Computed values

| formula | symmetry | case | method | remark | result |
|---|---|---|---|---|---|
| monoclinic SrHOI | C2/m, monoclinic | V_O× defect, 32 atoms per supercell, pure elements as reference | HSE06 | doubtful: it includes the strain energy of another functional's geometry | defect formation energy 4.2 eV |
| tetragonal Ag3GeS4 | I-42m, tetragonal | Se_S defect, 1-in-16 replacement | GGA-PBEsol | - | density of states within about 0.4 eV of the Fermi level 0.505 states/eV per atom |
| orthorhombic Cr3MoC2 | Fmm2, orthorhombic | - | r²SCAN | - | mean distance from Mo to its 4 nearest neighbours 2.202 Å |
| rhombohedral Na3Pt10Si5 | R32, rhombohedral | - | rVV10 | - | density of states within about 0.4 eV of the Fermi level 0.365 states/eV per atom |
| orthorhombic Ga2Al3PAs4 | Imm2, orthorhombic | Al_As× defect (site 2 of 4), 30-atom simulation cell | HSE06 | doubtful: a hybrid seldom loses a moment, so this one has probably kept a false state from its start | theoretical widest gap near the Fermi level 1.051 eV; theoretical gap between filled and empty levels 0.000 eV; net spin moment of the cell 0.000 μB; largest spin moment on one atom 0.000 μB |
| tetragonal Sc2Ge | P4/nmm, tetragonal | - | LDA | - | density of states within about 0.2 eV of the Fermi level 0.860 states/eV per atom |
| cubic ZrZn3 | Pm-3m, cubic | - | optB88-vdW | - | density of states within about 0.4 eV of the Fermi level 0.660 states/eV per atom |
| monoclinic Cu2ZnSnSeTe3(010) surface | Cm, monoclinic | 8.5 Å thick | GGA-PBEsol | - | ionization energy 4.7 eV |
| Au2Ag8Zn | C2/m | (110) surface, 7.8 Å film | GAM | - | work function 4.0 eV |
| In6GaN7 | R-3 | - | vdW-DF3-opt1 | - | theoretical gap between filled and empty levels 0.068 eV |
| M-yttrium orthotantalate | - | La_Ta defect, 1-in-8 replacement | GGA-PBEsol | - | net spin moment of the cell 2 μB |
| hexagonal Mg6ZnAl | P-6m2, hexagonal | Ge_Al defect, 1-in-6 replacement | GGA-PBEsol | - | substitution energy -0.4 eV |
| hexagonal U2Ni3Al | P6_3/mmc, hexagonal | - | SevenNet-0 (machine-learned potential) | - | energy of formation -0.3 eV/atom |
| trigonal CoPdNi2(11-20) surface | P3m1, trigonal | 3.9 Å thick | HSE06 | doubtful: the run may have ended in a false, metastable or unconverged electronic or spin state | net moment 1.1 μB/atom |
| YInSn | P3m1 | - | MACE-MPA-0 (machine-learned potential) | - | energy of formation -0.4 eV/atom |
| tetragonal SrVCoP2 | I-4m2, tetragonal | - | MACE-MPA-0 (machine-learned potential) | - | elastic constant C44 24.26 GPa; Poisson's ratio (Hill average) 0.304; longitudinal speed of sound in a polycrystal 4.826 km/s; transverse speed of sound in a polycrystal 2.561 km/s; elastic Debye temperature 325.3 K |